| Compound | Symmetry | Case | Functional | Remark | Work function Φ [eV] |
|---|---|---|---|---|---|
| LaCuNiGe2(100) slab | I-4m2 | 8.3 Å thick | r²SCAN | - | 3.9 |
| InAl8(001) slab | I4/mmm | 8.0 Å thick | vdW-DF2 | - | 4.0 |
| Ru4CuAl5(110) slab | P4/m | 9.3 Å thick | r²SCAN | - | 4.3 |
| VB3 | C2/m | (001) surface, 5.5 Å film | LDA | - | 4.7 |
| Ra2AuO3(001) slab | Immm | 20.1 Å thick | HSE | - | 1.3 |
| MgVN2(10-10) slab | R-3m | 5.8 Å thick | r²SCAN+D3(BJ)-ATM | - | 4.1 |
| Sc4AgIn2Ga(10-10) slab | R-3m | 4.2 Å thick | r²SCAN | - | 3.6 |
| Ta6W5Mo(010) slab | Immm | 20.4 Å thick | GGA-PBEsol | - | 4.8 |
| Nb5W4(110) slab | I4/mmm | 13.7 Å thick | vdW-DF3-opt1 | - | 4.7 |
| molybdenum dioxide | - | (110)-oriented film, roughly 10 angstroms thick | rev-vdW-DF2 | - | 5.5 |
| Au2Cu(001) slab | I4/mmm | 22.9 Å thick | r²SCAN+rVV10 | - | 5.0 |
| Sr4Ca3(110) slab | I4/mmm | 9.7 Å thick | r²SCAN+SOC | - | 2.7 |
| ZrRuIrAl(110) slab | F-43m | 4.4 Å thick | r²SCAN | doubtful | 4.2 |
| Ni6In2N(111) slab | Fm-3m | 4.3 Å thick | N12 | - | 4.4 |
| Hf3TiP4 | - | (11-20) film, about 7 Å thick, with Sb for the outermost P | HSE | - | 4.2 |
| La2H5(110) slab | I41/amd | 5.8 Å thick | HISS | - | 2.0 |
| Fe5Ge(11-20) slab | P-3m1 | 8.0 Å thick | GGA-PBEsol | - | 4.9 |
| AgCuNiSn(010) slab | Ama2 | 13.4 Å thick | GGA-PBEsol | - | 4.5 |
| RhPt2Ga2 | P-3m1 | (11-20) surface, 8.2 Å film | mTASK | - | 4.4 |
| NbMoN(100) slab | P4/nmm | 12.3 Å thick | r²SCAN+SOC | - | 3.7 |
| Sr2PbGe2(100) slab | Cmmm | 4.0 Å thick | rev-vdW-DF2 | - | 3.5 |
| CsCl-type OsAl(110) slab | - | 10.6 Å thick | HSE | - | 5.0 |
| La3Pd3Ge | - | (010)-oriented film, thickness: approx. 9 Å, indexing: ordered cell, substitution: Lu for outermost La | GGA-PBEsol | - | 3.6 |
| WC-type ruthenium monoboride(11-20) slab | - | 9.9 Å thick | HSE | - | 4.3 |